{"compound": "CaSc5Pd6", "space_group": "Cmmm", "method": "DFT (r2SCAN)", "elastic stiffness constant C44 [GPa]": 33.3, "elastic stiffness constant C55 [GPa]": 41.0, "elastic stiffness constant C66 [GPa]": 32.9}
{"compound": "Tl₂HfI₂Cl₄", "space_group": "C2/m, #12", "method": "r2SCAN+rVV10", "energy separation between the two highest valence bands [eV]": 0.02}
{"compound": "C₈H₇CoNO₅", "space_group": "P-1, #2", "method": "r2SCAN+rVV10 shifted to the HSE06 gap", "refractive index for 589 nm light polarised at an angle of 27° to the b-axis": 1.56, "RI at 589 nm (vibration direction 34° from a)": 1.93, "principal index of refraction at λ = 589 nm with vibration direction 35° from c": 1.96}
{"compound": "Li₃PmTm₂Te₆", "space_group": "C2/m, #12", "method": "r2SCAN+rVV10", "electron DOS mass mde [mₑ]": 1.1, "effective density of states for electrons at T = 300 K [per cm³]": 2.8e+19, "energy offset of the second conduction band from the first [eV]": 0.38, "effective mass of a hole (m*h) [mₑ]": 0.58, "hole density-of-states effective mass [mₑ]": 1.6, "valence band effective density of states Nv at 300 K [per cm³]": 5.2e+19}